1. Se2 Ta1 Te2 Ti1 [P3m1, no. 156]: rev-vdW-DF2 mean atomic volume 24.8 Å³ per atom
2. Ag1 Au1 Hg6 [R-3m, no. 166]: PBE mean atomic volume 25.7 Å³ per atom